Computed values

Within PBEsol, LaSc2In3Te6 (Cm) is found to have a shear sound speed (polycrystalline) of 1.684 km s⁻¹ and a Debye characteristic temperature from elastic data of 177.1 K.
Within PBEsol, Cs₂SnCd₂Te₄ (No. 12) is found to have a shear sound speed (polycrystalline) of 1.478 km s⁻¹ and a Debye characteristic temperature from elastic data of 147.0 K.
Within PBEsol, ZnHg₃Se₂STe (No. 6) is found to have a shear sound speed (polycrystalline) of 1.454 km s⁻¹ and a Debye characteristic temperature from elastic data of 161.5 K.
Ba₂MgCaSe₄ (No. 10) was studied in PBEsol, where its shear sound speed (polycrystalline) equals 2.276 km s⁻¹ and its Debye characteristic temperature from elastic data equals 246.9 K.